Simulation summary

1. InGa4AlN6 (P3m1): PET-MAD-S 1.6 (machine-learned potential) mean atomic volume 12 A^3/atom